DFT results

Crystal  Symmetry  Theory  K_0 [GPa]
TiCu2Br6  No. 148  rVV10  22